Simulation summary

| Crystal | Space group | Functional | Calculated Eg [eV] | lab value |
|---|---|---|---|---|
| SnGe3O8 | Cmmm | HSE06 | 3.3 | - |
| Mn2O3 | Pbcn | r²SCAN | 0.0 | Mn2O3 (ζ, perovskite, P-1): band gap 0.45 eV (direct) |